{"formula": "ordered W₀.₅Mo₁.₅N", "sg": "P4̄m2", "case": "neutral N self-interstitial, 24-atom supercell, elemental reference states", "xc": "SCAN+rVV10", "remark": "doubtful: it includes the strain energy of another functional's geometry", "E_form [eV]": -0.63}
{"formula": "Zr₂TiSn₂Se₁₀", "sg": "P3m1", "case": "neutral Zr-on-Sn antisite defect (site 1 of 2), 45-atom supercell, elemental reference states", "xc": "r2SCAN", "remark": "doubtful: it includes the strain energy of another functional's geometry", "E_form [eV]": -2.81}
{"formula": "InSbSSe2", "case": "neutral Se-on-In antisite in a sheet, 35-atom cell, from the pure elements", "xc": "r2SCAN+D3(BJ)", "remark": "doubtful: it includes the strain energy of another functional's geometry", "E_form [eV]": 2.56}
{"formula": "Zr2TiS3Se3", "case": "sheet", "xc": "TM", "ionization energy [eV]": 5.81}
{"formula": "Cs₂MoOF₅", "sg": "I4mm", "xc": "r2SCAN", "largest local spin magnetic moment μ_spin [μB]": 0.534}
{"formula": "Nb10CuRh", "sg": "C2/m", "xc": "HSE06", "DOS within ~0.4 eV of E_F [states/eV per atom]": 0.772, "max. Γ phonon freq. (computed cell) [cm⁻¹]": 244.7}
{"formula": "Mg8Ag2In", "sg": "Imm2", "xc": "LDA", "remark": "doubtful: it includes the strain energy of another functional's geometry", "enthalpy of formation [eV per atom]": -0.11}
{"formula": "TiVO₄", "sg": "P2₁/m", "case": "P substituting for O (site 4 of 4), 1 out of 16", "xc": "PBEsol+U", "net magnetic moment of the simulation cell (spin only) [μB]": 3.001, "largest local spin magnetic moment μ_spin [μB]": 1.024}
{"formula": "NiS2", "sg": "P21/c", "case": "sheet, 1 layer", "xc": "optB88-vdW", "conduction band minimum below the vacuum level [eV]": 4.59}
{"formula": "gillardite (H₆Cu₃NiO₆Cl₂)", "case": "neutral Cu vacancy, supercell of 36 atoms", "xc": "PBEsol+DMFT", "largest long-lived d-shell local moment in the paramagnetic state [μB]": 1.015, "maximum instantaneous local moment of a d shell [μB]": 1.331}
{"formula": "In₃Ge", "sg": "I4/mmm", "xc": "PBEsol", "mean atomic volume [Å³ per atom]": 23.6}
{"formula": "Fe3Al", "sg": "P4/mmm", "case": "Co substituting for Fe (next to 4 Al and 10 Fe), 1 in 24", "xc": "r2SCAN", "remark": "doubtful", "ΔE_sub [eV]": -0.23}
{"formula": "SrRu₂O₆", "sg": "P6₃/mcm", "xc": "PBEsol", "enthalpy of formation [eV per atom]": -1.51}
{"formula": "Rb2TcBr2I4", "sg": "C2/m", "xc": "TASK", "DOS within ~0.2 eV of E_F [states/eV per atom]": 1.424}
{"formula": "β-ZrSi", "case": "(100) surface plane, t_film = 7.5 Å", "xc": "r2SCAN", "surface energy per unit area [J/m²]": 2.40}
{"formula": "CaPd₂SiP", "sg": "I4mm", "xc": "r2SCAN", "calculated electronic band gap [eV]": 0.00}
{"formula": "HfTa₅W₆", "sg": "Immm", "case": "(001) surface plane, t_film = 13.7 Å", "xc": "HSE06", "remark": "doubtful: it includes the strain energy of another functional's geometry", "surface energy per unit area [J/m²]": 3.18}
{"formula": "In₂GaAlSe₆", "sg": "C2/c", "case": "(001) surface plane, t_film = 7.9 Å", "xc": "HSE06", "calculated electronic band gap [eV]": 2.22}
{"formula": "RhCo7", "sg": "P-6m2", "case": "Al substituting for Co (site 1 of 3), 1 in 21", "xc": "optB88-vdW", "remark": "doubtful: it includes the strain energy of another functional's geometry", "ΔE_sub [eV]": -1.01}
{"formula": "Cd₃ZnSn₂O₈", "sg": "Pm", "case": "neutral Zn-on-Sn antisite defect (site 2 of 2), supercell of 28 atoms", "xc": "DD-r2SCANH", "calculated widest band gap in the vicinity of the Fermi level [eV]": 1.124, "calculated HOMO-LUMO energy gap ΔE_HL [eV]": 0.000, "net magnetic moment of the simulation cell (spin only) [μB]": 2, "largest local spin magnetic moment μ_spin [μB]": 0.367}
{"formula": "Mg₄NiCu₂", "sg": "R3̄m", "case": "Zn substituting for Ni, 1 out of 4", "xc": "r2SCAN+rVV10", "DOS within ~0.4 eV of E_F [states/eV per atom]": 0.333}
{"formula": "RhSb₂", "sg": "P2₁/c", "case": "(001) surface plane, t_film = 9.0 Å", "xc": "vdW-DF3-opt2", "remark": "doubtful: it includes the strain energy of another functional's geometry", "surface energy per unit area [J/m²]": 1.06}
{"formula": "BiBO₃", "sg": "P2₁/c", "case": "(100) surface plane, t_film = 12.4 Å", "xc": "r2SCAN+D3(BJ)", "surface energy per unit area [J/m²]": 0.37}
{"formula": "β-PbO₂", "case": "(110) surface plane, t_film = 10.6 Å", "xc": "optB86b-vdW", "conduction band minimum below the vacuum level [eV]": 7.31}